First-principles data

## tetragonal As3Mn4Na4P (No. 99)
PW91 results
total magnetic moment per atom: 0.00 Bohr magnetons per atom